| Crystal | Symmetry | Theory | Result |
|---|---|---|---|
| MgMnSbF7 | P1, no. 1 | r2SCAN+rVV10 | V/N 12.8 A^3/atom |
| Sr2NiO2Br2 | I4/mmm, no. 139 | r2SCAN linear response, mean field | mean-field Néel temperature T_N from linear-response theory 385 K |
| Ba2HfSiO6 | Fm-3m, no. 225 | HSE06 | V/N 12.3 A^3/atom |
| Ni7O8 | Fm-3m | HSE06 | net spin moment 0.00 Bohr magnetons per atom |
| Rb2NaYH6 | Fm-3m, no. 225 | PBE | theoretical E_gap 2.71 eV |
| V4ReGaC4 | P-6m2, no. 187 | r2SCAN | K0 260 GPa |
| RbAu2 | Fd-3m, no. 227 | PBE | mass density 10.68 g/cm^3; energy above the lowest-energy combination of other phases 95 meV atom⁻¹; E_coh per atom 2.49 eV per atom; electronic density of states at the Fermi level N(EF) 0.32 per eV per atom |
| Na2SiSe3 | Cc, no. 9 | r2SCAN | V/N 25.9 A^3/atom |
| LiFe3O4 | Pmmn, no. 59 | r2SCAN+U | V/N 11.1 A^3/atom |
| Ag2SnTe2 | P-3m1, no. 164 | r2SCAN+rVV10 | mass density 7.21 g/cm^3; E_coh per atom 3.09 eV per atom |
| Ca3Ni5Ga | C2/c, no. 15 | r2SCAN | ΔHf -0.23 eV per atom |
| K2Ni3O2(AsO4)2 | R-3m | r2SCAN+U | ΔHf -1.48 eV per atom |
| KNbS2 | P63/mmc | HSE06+D3 | net spin moment 0.00 Bohr magnetons per atom |
| K2PtSe2 | Immm, no. 71 | vdW-DF-cx | mass density 5.39 g/cm^3; energy above the lowest-energy combination of other phases -87 meV atom⁻¹ |
| Cs2HgSn | P3121 | HSE06 | theoretical E_gap 0.93 eV |
| Li3Mn2Cr3Se8 | P-3m1 | r2SCAN+rVV10 | largest atomic magnetic moment 4.31 Bohr magnetons; magnetization 0.36 T; min(E_non-FM) − EFM -46 meV per magnetic atom |